First-principles data

According to SevenNet-0 (machine-learned potential), LaBiFe2O6 (R3, rhombohedral) (under biaxial strain of +2% in the (0001) plane, other dimensions fixed) has an energy relative to the unstrained cell of 9.527 meV/atom and a mean in-plane stress, positive in tension of 5.926 GPa.
According to DFT-PBEsol, chalcopyrite silver indium sulfide (I-42d, tetragonal) (-1% (110) biaxial strain) has an energy relative to the unstrained cell of 1.297 meV/atom and a mean in-plane stress, positive in tension of -0.870 GPa.
According to rigid-ion Morse (force field), Mg2Zn3O5 (Cm, monoclinic) (-1.5% (001) biaxial strain) has an energy relative to the unstrained cell of 1.928 meV/atom and a mean in-plane stress, positive in tension of -1.778 GPa.
According to DFT (r2SCAN), Ba2TiSnO6 (Amm2, orthorhombic) (uniaxially strained by +2% along [001], zero transverse strain) has an energy relative to the unstrained cell of 3.424 meV/atom and a uniaxial stress, positive in tension of 4.428 GPa.
At the PET-OMat-S (machine-learned potential) level, calcium phosphide (P-3m1, trigonal) (+2% [11-20] uniaxial strain) (remark: doubtful: it relaxed to a cell whose proportions differ from the given one's by over 8%) shows an energy relative to the unstrained cell of 1.353 meV/atom and a uniaxial stress, positive in tension of 0.838 GPa.
According to DFT-PBE, Sn7Si5 (P3m1, trigonal) (under biaxial strain of -3% in the (0001) plane, other dimensions fixed) (remark: doubtful) has an energy relative to the unstrained cell of 20.24 meV/atom.
According to PET-MAD-S 1.6 (machine-learned potential), Rb2Pd3Se4 (Fddd, orthorhombic) (-1% [010] uniaxial strain) has an energy relative to the unstrained cell of 0.213 meV/atom and a uniaxial stress, positive in tension of -0.259 GPa.
At the DFT-PBEsol level, Sr2TiRuO6 (P4/mmm) (-2.4% biaxial strain in the (100) plane) (remark: doubtful) shows an energy relative to the unstrained cell of 16.39 meV/atom and a mean in-plane stress, positive in tension of -9.328 GPa.
At the PBE+D3(BJ) level, tetragonal tin monoxide (+1.2% (001) biaxial strain) shows an energy relative to the unstrained cell of 2.207 meV/atom and a mean in-plane stress, positive in tension of 1.898 GPa.
According to rVV10, Sn5Cd3O8 (Cm, monoclinic) (+2.4% (001) biaxial strain) has an energy relative to the unstrained cell of 2.445 meV/atom and a mean in-plane stress, positive in tension of 0.866 GPa.
According to PET-MAD-S 1.6 (machine-learned potential), LiAuSb (F-43m, cubic) (-1.5% [110] uniaxial strain) has an energy relative to the unstrained cell of -0.193 meV/atom and a uniaxial stress, positive in tension of 0.115 GPa.
At the DFT (r2SCAN) level, a free-standing 2D crystal of Ti2Se3S (in-plane εxx = εyy = +1.5%) shows an energy relative to the unstrained cell of 4.532 meV/atom and a mean in-plane stress, positive in tension of 1.629 N/m.
At the Tersoff (force field) level, Ge3Si5 (P3m1, trigonal) (under biaxial strain of -3% in the (0001) plane, other dimensions fixed) shows an energy relative to the unstrained cell of 28.18 meV/atom and a mean in-plane stress, positive in tension of -7.644 GPa.
At the DFT-PBE level, InGaAlN3 (P3m1, trigonal) (under biaxial strain of +1.5% in the (0001) plane, other dimensions fixed) shows an energy relative to the unstrained cell of 6.056 meV/atom and a mean in-plane stress, positive in tension of 5.346 GPa.
At the PET-OMat-S (machine-learned potential) level, Cr3Fe3Sn2 (P-6m2) (+1% uniaxial strain along [0001]) shows an energy relative to the unstrained cell of 0.894 meV/atom and a uniaxial stress, positive in tension of 2.037 GPa.
According to DFT (LDA), rock-salt lead telluride (Fm-3m, cubic) (+1.6% (111) biaxial strain) has an energy relative to the unstrained cell of 3.280 meV/atom and a mean in-plane stress, positive in tension of 1.008 GPa.
At the PET-OMat-S (machine-learned potential) level, MgZnTe2 (P3m1, trigonal) (under biaxial strain of +2% in the (0001) plane, other dimensions fixed) shows an energy relative to the unstrained cell of 6.541 meV/atom and a mean in-plane stress, positive in tension of 1.583 GPa.
According to MACE-MPA-0 (machine-learned potential), AgAuSn (I4/mmm) (-1.5% uniaxial strain along [110]) has an energy relative to the unstrained cell of 0.987 meV/atom and a uniaxial stress, positive in tension of -1.018 GPa.
According to r²SCAN+D3(BJ), NbMoS4 (P-3m1, trigonal) (-1.6% (0001) biaxial strain) has an energy relative to the unstrained cell of 8.651 meV/atom and a mean in-plane stress, positive in tension of -4.575 GPa.
According to DFT-PBEsol, Sn2GeSe3 (P-3m1, trigonal) (-3% (10-10) biaxial strain) has an energy relative to the unstrained cell of 14.16 meV/atom and a mean in-plane stress, positive in tension of -2.656 GPa.
According to DFT-PBEsol, cubic perovskite lead metastannate (-1% [001] uniaxial strain) has an energy relative to the unstrained cell of 1.162 meV/atom and a uniaxial stress, positive in tension of -2.552 GPa.
According to PET-OMAD-S (machine-learned potential), Cs2SnBr2I4 (Imm2, orthorhombic) (-1.6% [001] uniaxial strain) has an energy relative to the unstrained cell of 0.531 meV/atom and a uniaxial stress, positive in tension of -0.276 GPa.
At the PET-OMat-S (machine-learned potential) level, BaFeCoAs2 (I-4m2) (-2% biaxial strain in the (001) plane) shows an energy relative to the unstrained cell of 3.447 meV/atom and a mean in-plane stress, positive in tension of -1.572 GPa.
According to DFT-PBEsol, cubic lanthanum aluminate (under biaxial strain of +3% in the (110) plane, other dimensions fixed) has an energy relative to the unstrained cell of 27.80 meV/atom and a mean in-plane stress, positive in tension of 13.27 GPa.